First-principles data

- Sc2RuCo (Fm-3m), (110) surface, 6.6 Å film: HSE06 work function 4.12 eV
- AuCu5 (Cmmm), (100) surface, 9.2 Å film: PBEsol (remark: doubtful: the k-mesh, or the interpolation on it, may be too coarse) work function 4.71 eV
- Au8Ge (110) surface (I4/mmm), d_slab = 12.3 Å: PBEsol work function 5.08 eV
- Ag8Sb (100) surface (I4/mmm), d_slab = 17.4 Å: HSE06 work function 3.95 eV
- LiRuO3 (Pnma), (001) surface, 10.0 Å film: r2SCAN+D3(BJ)-ATM work function 5.81 eV
- VCo3Ga2 (110) surface (P4/mmm), d_slab = 3.8 Å: r2SCAN (remark: doubtful) work function 4.65 eV
- BaRu2As2, film with its surfaces parallel to the (101) planes, thickness t ≈ 8 Å (ordered-cell indices), Bi substitution at the outermost As sites: PBEsol work function 4.18 eV
- VCrIrSi (F-43m), (110) surface, 6.2 Å film: v2-sregTM (remark: doubtful) work function 4.72 eV
- Ga3NAsSb (100) surface (Imm2), d_slab = 11.2 Å: LDA work function 4.65 eV
- CaAgGe2 (001) surface (Pnma), d_slab = 11.1 Å: LDA work function 4.00 eV
- TaSn2 (P6222), (0001) surface, 9.8 Å film: PBEsol work function 4.30 eV
- Sn5As4P (001) surface (I4/mmm), d_slab = 14.2 Å: HSE06 (remark: doubtful) work function 4.21 eV